Calculated properties

Rb2NiCl5 (space group I4mm) by PBEsol → θ_D from elastic constants 163.5 K
ScRu2As2 (space group I4/mmm) by PET-MAD-S 1.6 (machine-learned potential) → lowest optical phonon frequency at Γ (imaginary shown as negative) 118.7 cm^-1
Ni3O (space group P6322) by PBEsol → E_form 0.0 eV per atom
C4H6N6O3 (space group C2/c), external pressure of 4 GPa by HSE06+D3 → first-shell C bond distance (max.) 1.459 angstrom, relative volume variation -16.19 %
Zr6CN5 (space group C2/m), -2% uniaxial strain parallel to [010] by revTPSS → computed E_g 0.0 eV
BaPbScNbO6 (space group R3) by SevenNet-0 (machine-learned potential) (remark: without LO-TO splitting) → highest-frequency Γ mode without LO–TO splitting 754 cm^-1
beta-As2Te3, (0001) plane strained biaxially by +2.25% by HSE12 → computed E_g 0.4 eV [experimental value: unstrained As2Te3 (amorphous): optical gap = 0.83 eV (298 K, from (αħω)^1/2 extrapolation)]
Cs2AgCuBr6 (space group I4/mmm), (001) biaxial strain, ε_∥ = +3%, ε_⊥ = 0 by r2SCAN → mean distance to the closest neighbouring atom 2.724 angstrom, minimum distance from Cs to its nearest neighbors 3.879 angstrom, first-shell Cs bond distance (max.) 3.960 angstrom